Computed values

monoclinic TiZr2S5Se [Cm], -2.25% biaxial strain in (001), no Poisson relaxation by rev-vdW-DF2 -> median energy of the optical transitions 2.230 eV, energy relative to the unstrained cell 7.906 meV/atom, mean in-plane stress, positive in tension -2.561 GPa